Calculated properties

Crystal, Symmetry, Functional, Refractive index at long wavelengths, Electronic permittivity, Refractive index at 589 nm, Birefringence at long wavelengths, Birefringence at 589 nm, Onset of direct absorption at 1 per μm [eV]
Cs3RbZn2Ge2, #6, r2SCAN shifted to the HSE06 gap, 3.00, 9.02, 3.80, 0.599, 1.101, 0.97